| Compound | Space group | Case | Functional | Remark | Result |
|---|---|---|---|---|---|
| (110)-oriented GaFeMn2 surface | Fm-3m | 6.1-Å-thick slab | SOGGA | - | WF 4.6 eV |
| C2NH8Br | P21/m | selenium-on-bromine substitution, 1 out of 4 | HSE06+D3 | - | theoretical largest energy gap near the Fermi level 3.398 eV; theoretical occupied-unoccupied gap 1.722 eV; total magnetic moment per cell 1 Bohr magnetons; maximum spin magnetic moment on a single atom 0.527 Bohr magnetons |
| BaTiAs2O8 | P-3 | neutral Ti interstitial, 36-atom cell, from the pure elements | HSE | doubtful: it includes the strain energy of another functional's geometry | defect formation enthalpy ΔHf -2.3 eV |
| (001)-oriented ZnSb2 surface | P43212 | 10.5-Å-thick slab | HSE12s | - | theoretical VBM–CBM gap 1.3 eV |